Computed values

compound	case	theory	remark	result
polar orthorhombic (Pca21) ZrO2 with S on 3.12% of the anion sites	stress-free, Zr32O62S2 cell, single domain, axis 1 the long one and 3 along the polarization as counted from fluorite	r2SCAN	not checked against measurements	piezoelectric constant d33 -2.5 pm/V; piezoelectric constant d31 -2.8 pm/V; piezoelectric constant d32 -3.6 pm/V; piezoelectric constant d15 -3.3 pm/V; piezoelectric constant d24 10.0 pm/V; piezoelectric constant d33,f of a clamped film (along c) -4.62 pm/V
phosphorus-substituted Al0.67Sc0.33N in the wurtzite structure at an anion-site concentration of 2.08%	stress-free, one quasi-random Al32Sc16PN47 cell, single domain	r2SCAN+rVV10	this method missed its lab check	piezoelectric constant d33 20.1 pm/V; piezoelectric constant d31 -7.2 pm/V; piezoelectric constant d15 -2.4 pm/V; piezoelectric constant d33,f of a clamped film (along c) 11.48 pm/V
(Zn, Zr)-codoped w-GaN with Zn on 12.5% and Zr on 12.5% of cation sites	stress-free, one quasi-random Ga36Zn6Zr6N48 cell, single domain	HSE06	the same calculation in r2SCAN+rVV10 missed its lab check	piezoelectric constant d33 8.2 pm/V; piezoelectric constant d31 -3.3 pm/V; piezoelectric constant d15 -3.1 pm/V; piezoelectric constant d33,f of a clamped film (along c) 5.61 pm/V
w-AlN with 12.5% O on the anion sublattice and 4.17% compensating vacancies on the cation sublattice	stress-free, Al46N42O6 cell, single domain	LDA	the same calculation in r2SCAN+rVV10 missed its lab check	piezoelectric constant d33 6.7 pm/V; piezoelectric constant d31 -3.1 pm/V; piezoelectric constant d15 -3.4 pm/V; piezoelectric constant d33,f of a clamped film (along c) 4.72 pm/V
wurtzite AlN with Ca on 4.17% of the cation sites and Sn on 4.17% of the cation sites	stress-free, one quasi-random Al44Ca2Sn2N48 cell, single domain	HSE06	the same calculation in r2SCAN+rVV10 missed its lab check	piezoelectric constant d33 6.2 pm/V; piezoelectric constant d31 -2.5 pm/V; piezoelectric constant d15 -3.2 pm/V; piezoelectric constant d33,f of a clamped film (along c) 4.52 pm/V
Pca2_1 Hf0.5Zr0.5O2:(Y,Gd) with 6.25% Y and 6.25% Gd on the cation sublattice and 3.12% charge-compensating V_O on the O sublattice	stress-free, one quasi-random Hf14Zr14Y2Gd2O62 cell, single domain, axis 1 the long one and 3 along the polarization as counted from fluorite	r2SCAN+rVV10	not checked against measurements	piezoelectric constant d33 -1.4 pm/V; piezoelectric constant d31 2.3 pm/V; piezoelectric constant d32 -3.6 pm/V; piezoelectric constant d15 3.6 pm/V; piezoelectric constant d24 9.7 pm/V; piezoelectric constant d33,f of a clamped film (along c) -1.94 pm/V
Pca21 La:ZrO2 (6.25% La on the cation sublattice, 1.56% compensating V_O on the O sublattice, dopants filling adjacent (001) cation planes in sequence)	stress-free, Zr30La2O63 cell, single domain, axis 1 the long one and 3 along the polarization as counted from fluorite	r2SCAN+rVV10	not checked against measurements	piezoelectric constant d33 -3.6 pm/V; piezoelectric constant d31 -1.4 pm/V; piezoelectric constant d32 -5.1 pm/V; piezoelectric constant d15 -3.3 pm/V; piezoelectric constant d24 8.6 pm/V; piezoelectric constant d33,f of a clamped film (along c) -5.56 pm/V
Sc-doped polar orthorhombic ZrO2 (Pca2₁) with Sc on 18.8% of cation sites and charge-compensating vacancies on 4.69% of O sites	stress-free, one quasi-random Zr26Sc6O61 cell, single domain, axis 1 the long one and 3 along the polarization as counted from fluorite	PBEsol	not checked against measurements; a more distorted form of the stress-free polar phase is lower; functionals disagree widely	piezoelectric constant d33 -0.6 pm/V; piezoelectric constant d33,f of a clamped film (along c) -0.45 pm/V
boron-doped wurtzite Al0.75Sc0.25N (4.17% of cation sites)	stress-free, one quasi-random Al34Sc12B2N48 cell, single domain	LDA	the same calculation in r2SCAN+rVV10 missed its lab check	piezoelectric constant d33 19.3 pm/V; piezoelectric constant d31 -7.1 pm/V; piezoelectric constant d15 -2.5 pm/V; piezoelectric constant d33,f of a clamped film (along c) 10.85 pm/V
Ce-substituted Pca2₁ HfO2, 6.25% of cation sites	stress-free, one quasi-random Hf30Ce2O64 cell, single domain, axis 1 the long one and 3 along the polarization as counted from fluorite	r2SCAN	not checked against measurements	piezoelectric constant d33 -1.8 pm/V; piezoelectric constant d31 -3.7 pm/V; piezoelectric constant d32 -1.7 pm/V; piezoelectric constant d15 -3.0 pm/V; piezoelectric constant d24 6.7 pm/V; piezoelectric constant d33,f of a clamped film (along c) -3.41 pm/V
wurtzite ZnO with Li on 8.33% of the cation sites and Al on 8.33% of the cation sites	stress-free, one quasi-random Zn40Li4Al4O48 cell, single domain	LDA	the same calculation in r2SCAN+rVV10 missed its lab check	piezoelectric constant d33 12.5 pm/V; piezoelectric constant d31 -6.1 pm/V; piezoelectric constant d15 -13.1 pm/V; piezoelectric constant d33,f of a clamped film (along c) 6.17 pm/V
Sc,Nb-codoped polar orthorhombic HfO2 (Pca2₁) with 3.12% Sc and 3.12% Nb on the cation sites	stress-free, one quasi-random Hf30ScNbO64 cell, single domain, axis 1 the long one and 3 along the polarization as counted from fluorite	PBEsol	not checked against measurements	piezoelectric constant d33 -1.9 pm/V; piezoelectric constant d31 -2.9 pm/V; piezoelectric constant d32 -1.9 pm/V; piezoelectric constant d15 -2.8 pm/V; piezoelectric constant d24 7.7 pm/V; piezoelectric constant d33,f of a clamped film (along c) -3.43 pm/V
Pca2₁ HfO2 with Zr on 75% of cation sites, the dopants filling neighbouring cation planes one after another along b	stress-free, Zr24Hf8O64 cell, single domain, axis 1 the long one and 3 along the polarization as counted from fluorite	PBEsol	not checked against measurements	piezoelectric constant d33 -2.4 pm/V; piezoelectric constant d31 -2.3 pm/V; piezoelectric constant d32 -2.7 pm/V; piezoelectric constant d15 -2.9 pm/V; piezoelectric constant d24 9.0 pm/V; piezoelectric constant d33,f of a clamped film (along c) -4.08 pm/V
Ce-substituted Pca2₁ Hf0.5Zr0.5O2, 12.5% of cation sites	stress-free, one quasi-random Hf14Zr14Ce4O64 cell, single domain, axis 1 the long one and 3 along the polarization as counted from fluorite	PBEsol	not checked against measurements	piezoelectric constant d33 -2.8 pm/V; piezoelectric constant d31 -1.9 pm/V; piezoelectric constant d32 -2.1 pm/V; piezoelectric constant d15 -2.0 pm/V; piezoelectric constant d24 9.1 pm/V; piezoelectric constant d33,f of a clamped film (along c) -4.20 pm/V
(Be, Ti)-codoped w-AlN with Be on 25% and Ti on 25% of cation sites	stress-free, one quasi-random Al24Be12Ti12N48 cell, single domain	r2SCAN	the same calculation in r2SCAN+rVV10 missed its lab check; linear only in small strains	piezoelectric constant d33 18.2 pm/V; piezoelectric constant d31 -5.2 pm/V; piezoelectric constant d15 0.4 pm/V; piezoelectric constant d33,f of a clamped film (along c) 11.91 pm/V
wurtzite GaN with Be on 6.25% of the cation sites and compensating vacancies on 2.08% of the N sites	stress-free, one quasi-random Ga45Be3N47 cell, single domain	PBEsol	the same calculation in r2SCAN+rVV10 missed its lab check	piezoelectric constant d33 2.8 pm/V; piezoelectric constant d31 -1.4 pm/V; piezoelectric constant d15 -3.2 pm/V; piezoelectric constant d33,f of a clamped film (along c) 2.10 pm/V